{"compound": "Zr6IrBi2", "space_group": "P-62m", "method": "r²SCAN", "R at λ = 450 nm [%]": 46, "R at λ = 550 nm [%]": 53, "R at λ = 633 nm [%]": 54, "R at λ = 650 nm [%]": 55}